{"formula": "Ti3Nb2Ru5", "sg": "#2", "case": "hafnium-for-niobium substitution (HfNb), on 1 of 6 sublattice sites", "xc": "r2SCAN meta-GGA", "density of states within about 0.4 eV of the Fermi level [states/eV per atom]": 0.610}
{"formula": "Ce2Ni2Sn", "sg": "Immm", "case": "(010) surface, 11.5 Å film", "xc": "r2SCAN meta-GGA", "remark": "doubtful: it includes the strain energy of another functional's geometry", "surface energy [J/m2]": 1.04}
{"formula": "Ga8TeSe5S2", "sg": "#156", "case": "neutral selenium self-interstitial (Se_i), 48-site supercell, all Δμ = 0 relative to the elemental phases", "xc": "rVV10", "defect formation energy [eV]": 0.86}
{"formula": "FeCoPt2", "sg": "#8", "case": "(010) face, t_film = 4.0 Å", "xc": "r2SCAN meta-GGA", "density of states within about 0.2 eV of the Fermi level [states/eV per atom]": 0.723, "spin polarisation near the Fermi level [%]": -62.30, "largest spin moment on one atom [μB]": 3.268}
{"formula": "Hg3ZnSe4", "sg": "I-42m", "xc": "AM05", "energy of formation [eV/atom]": -0.36}
{"formula": "La2PdNiSb2", "sg": "#187", "case": "(11-20) face, t_film = 6.7 Å", "xc": "vdW-DF2", "calculated band gap [eV]": 0.19}
{"formula": "Mg3Y3PtSi2", "sg": "#189", "xc": "r2SCAN meta-GGA", "calculated band gap [eV]": 0.00}
{"formula": "Fe3Al2B2", "sg": "Cmmm", "case": "(110) surface, 11.4 Å film", "xc": "GGA-PBEsol", "mean distance to the nearest neighbour [Å]": 2.081, "distance between the film's outermost nuclei [Å]": 10.82, "shortest distance between two atoms [Å]": 1.729}